{"compound": "TiCpCl adsorbed on Si-terminated C54-TiSi2(111) precovered with 8.8 Si per nm²", "system": "1.36 nm² cell", "method": "rev-vdW-DF2", "shortest bond from adsorbate Ti to surface Si [Å]": 2.72, "longest Ti-C bond length within the adsorbate [Å]": 2.38, "C-C bond length within the adsorbate [Å]": 1.42, "Ti-Cl bond length within the adsorbate [Å]": 2.35}